Simulation summary

## Sc3SiSnZn4 (No. 174)
HSE06 results
N(E) within ~0.4 eV of E_F: 0.304 states/eV per atom
G_H: 64.45 GPa
isotropic Young's modulus in the Voigt–Reuss–Hill (VRH) scheme: 155.6 GPa
highest zone-center phonon frequency of the computed cell: 320.2 cm^-1
ΔH_mix relative to Sc3Zn4Si2 (P-62m) and Sc3Zn4Sn2 (P-62m): 4.698 meV per atom
Poisson's ratio from the Hill-averaged bulk and shear moduli: 0.207

## Au2Pd7Ta3 (No. 139), neutral Ta-site vacancy (V(Ta)) (next to 12 Pd), 24-atom supercell
BEEF-vdW results
N(E) within ~0.4 eV of E_F: 0.557 states/eV per atom